DFT results

When the neutral Se vacancy (4-fold site) in a sheet of AgBSe2 (32 atoms per supercell) is calculated with DFT-PBEsol (remark: doubtful: a reported test of magnetic order or of stability may not show what is said of it), the largest shift of a host atom is 1.177 Å.

When neutral interstitial Ta in TaTe3 (space group P2_1/m, no. 11) (32 atoms per supercell) is calculated with r2SCAN+D3(BJ), the largest shift of a host atom is 0.211 Å.

When neutral interstitial Si in Ba5GaSi2 (space group I4/mcm, no. 140) (32 atoms per supercell) is calculated with DFT-r2SCAN, the largest shift of a host atom is 1.218 Å.

We ran DFT-r2SCAN on neutral interstitial Sr in Ba5Sr4 (space group I4/mmm, no. 139) (27 atoms per supercell) and found that its largest shift of a host atom is 2.278 Å.

We ran DFT-r2SCAN on a neutral O interstitial in RuRh7 (space group Fm-3m) (32-atom cell) and found that its largest shift of a host atom is 0.262 Å.

We ran DFT-r2SCAN on neutral interstitial Mo in MoSiC2 (space group R3m, no. 160) (32 atoms per supercell) and found that its largest shift of a host atom is 1.444 Å.

We ran DFT-r2SCAN on a neutral In-on-Cu antisite defect in MgTiCu4In2 (space group P4/mmm, no. 123) (32 atoms per supercell) and found that its largest shift of a host atom is 0.193 Å.

We ran DFT-r2SCAN on neutral interstitial Se in CsNaSe (space group P4/nmm, no. 129) (24 atoms per supercell) and found that its largest shift of a host atom is 0.925 Å.

When a neutral Te interstitial in TiTe (space group I41md) (36-atom cell) is calculated with DFT-r2SCAN, the largest shift of a host atom is 0.461 Å.

When neutral H at an interstitial site in SrLaAgSe3 (space group Cmcm, no. 63) (36 atoms per supercell) is calculated with DFT-r2SCAN, the largest shift of a host atom is 0.099 Å.

We ran DFT-r2SCAN on a neutral O interstitial in Mo2C (space group Pnnm) (24-atom cell) and found that its largest shift of a host atom is 0.155 Å.

When neutral O at an interstitial site in NbSn5 (space group Pmma, no. 51) (24 atoms per supercell) is calculated with DFT-r2SCAN, the largest shift of a host atom is 0.339 Å.

We ran DFT-r2SCAN on neutral F at an interstitial site in In3GaAs4 (space group R3m, no. 160) (48 atoms per supercell) and found that its largest shift of a host atom is 0.298 Å.

When neutral interstitial Sb in Ti2SbS (space group R3m, no. 160) (52 atoms per supercell) is calculated with DFT-r2SCAN, the largest shift of a host atom is 0.650 Å.

When neutral interstitial Hf in La2HfRh4Ge3 (space group P-4m2, no. 115) (30 atoms per supercell) is calculated with DFT-r2SCAN, the largest shift of a host atom is 1.324 Å.

We ran DFT-r2SCAN on neutral interstitial S in Pd3AgS4 (space group P4_2/m, no. 84) (32 atoms per supercell) and found that its largest shift of a host atom is 1.835 Å.

When neutral H at an interstitial site in HfTi2C2N (space group I4mm, no. 107) (30 atoms per supercell) is calculated with DFT-r2SCAN, the largest shift of a host atom is 0.120 Å.

When neutral Cu at an interstitial site in FeAs2O (space group Pmc2_1, no. 26) (32 atoms per supercell) is calculated with r2SCAN+rVV10, the largest shift of a host atom is 0.257 Å.

When the neutral Li vacancy (site 3 of 6) in Li14MnCuO9 (space group P3, no. 143) (25 atoms per supercell) is calculated with DFT-PBEsol (remark: doubtful: a reported test of magnetic order or of stability may not show what is said of it), the largest shift of a host atom is 1.128 Å.

We ran DFT-r2SCAN on neutral O at an interstitial site in Li4ZnN2 (space group R-3m, no. 166) (28 atoms per supercell) and found that its largest shift of a host atom is 0.509 Å.

We ran DFT-r2SCAN on neutral C at an interstitial site in SrPt6Ga4 (space group P-6m2, no. 187) (33 atoms per supercell) and found that its largest shift of a host atom is 0.311 Å.

When a neutral H interstitial in NbV2 (space group Fd-3m) (24-atom cell) is calculated with DFT-r2SCAN, the largest shift of a host atom is 0.060 Å.

When a neutral Ge interstitial in La4Ge3 (space group I-43d) (28-atom cell) is calculated with DFT-r2SCAN, the largest shift of a host atom is 0.627 Å.

We ran DFT-r2SCAN on neutral O at an interstitial site in B6PAs3Sb2 (space group P3m1, no. 156) (48 atoms per supercell) and found that its largest shift of a host atom is 0.436 Å.

We ran DFT-r2SCAN on neutral interstitial Mg in Ba2Mg3Al (space group R-3m, no. 166) (24 atoms per supercell) and found that its largest shift of a host atom is 1.137 Å.

When neutral interstitial Te in WMo2VTe8 (space group P3m1, no. 156) (36 atoms per supercell) is calculated with r2SCAN+rVV10 (remark: doubtful: the cells may differ in a second way, such as a distortion that only some of them made, so their differences needn't come from the stated change), the largest shift of a host atom is 1.856 Å.

We ran DFT-HSE06 on neutral Kr at an interstitial site in SrMnTeO6 (space group P312, no. 149) (27 atoms per supercell) and found that its largest shift of a host atom is 0.422 Å.

When a neutral Co-on-Ni antisite defect in Co2NiAl3 (space group P3m1, no. 156) (54 atoms per supercell) is calculated with DFT-r2SCAN (remark: doubtful: the cells may differ in a second way, such as a distortion that only some of them made, so their differences needn't come from the stated change), the largest shift of a host atom is 0.065 Å.

When neutral C at an interstitial site in PdPtSn (space group P31m, no. 157) (27 atoms per supercell) is calculated with DFT-r2SCAN, the largest shift of a host atom is 0.206 Å.

When neutral interstitial Sb in Zr10CrSb4As (space group C2, no. 5) (32 atoms per supercell) is calculated with DFT-r2SCAN, the largest shift of a host atom is 2.068 Å.

We ran DFT-r2SCAN on neutral interstitial Pt in BaPt2Zn2 (space group I4/mmm, no. 139) (25 atoms per supercell) and found that its largest shift of a host atom is 0.528 Å.

We ran DFT-r2SCAN on neutral interstitial Cd in CdHg5STe5 (space group Cm, no. 8) (36 atoms per supercell) (remark: doubtful: a label or description may not fit the structure that was computed) and found that its largest shift of a host atom is 3.057 Å.